Crystal, System, Theory, Bader charge of the reacting Cu atom at the transition state [e], Bader charge of the reacting C atom at the transition state [e], Bader charge of the reacting I atom at the transition state [e]
bare (111) face of copper, "reaction EtI → I* + C2H5* (EtI = iodoethane), 0.88 nm² supercell", r2SCAN+rVV10, -0.01, -0.07, -0.20